DFT results

At the PBE0-D3(BJ) on r2SCAN+rVV10 geometries level, one HCl molecule in organosilicate glass (SiCOH) with two methyl groups to three Si (modelled as Si27C18O45H54) (at one cell's bottleneck, centred 1.96 Å from the nearest atom of the undisturbed glass, closest contact H to O 1.91 Å) (remark: not checked against measurements; the glass is a bond-switching model; a lower path may be missing) shows an activation energy for permeation, from the gas phase to the top of the easiest path through the glass of -0.15 eV and an activation energy for diffusion, from the most stable site to the top of the easiest path through the glass of 0.26 eV. At the r2SCAN+rVV10 level, one Kr atom in amorphous SiO2 (at one cell's bottleneck, in a ring of 7 Si and 7 O atoms, centred 2.19 Å from the nearest atom of the undisturbed glass, closest contact Kr to O 2.63 Å) (remark: not checked against measurements; a learned potential made the glass) shows an activation energy for permeation, from the gas phase to the top of the easiest path through the glass of 1.70 eV, an activation energy for diffusion, from the most stable site to the top of the easiest path through the glass of 1.89 eV and a ΔZPE (permeation barrier) of 0.02 eV. At the PBE0-D3(BJ) on r2SCAN+rVV10 geometries level, one CO molecule in Si4O5N2 (amorphous) (at one supercell's bottleneck, ringed by 6 Si, 1 N and 5 O atoms and centred 1.98 Å from the nearest atom of the empty host, with a closest C–O contact of 2.39 Å) (remark: not checked against measurements; a learned potential made the glass; for the intact gas, which may also react with the glass) shows an activation energy for permeation, from the gas phase to the top of the easiest path through the glass of 1.64 eV.